Computed values

formula  symmetry  method  net magnetic moment μ [μB per atom]
CrSrO2  #123  r²SCAN+rVV10  0.00